When the Rh3Mn2Ge (11-20) surface [P-3m1] (8.5 Å slab) is calculated with BEEF-vdW, the net magnetic moment is 1.4 μB per atom.
When PtBa6As2 [C2/m] is calculated with HSE, the density of states within about 0.2 eV of the Fermi level is 0.432 states/eV per atom.
When Cd substituting for Ga in CuGaGe [F-43m] (1 in 8) is calculated with HSE, the density of states within about 0.4 eV of the Fermi level is 0.307 states/eV per atom.
We ran r²SCAN on a (110) slab of AlIr2W (approx. thickness 10 Å, Ag instead of the outermost Al) and found that its density of states within about 0.2 eV of the Fermi level is 0.558 states/eV per atom.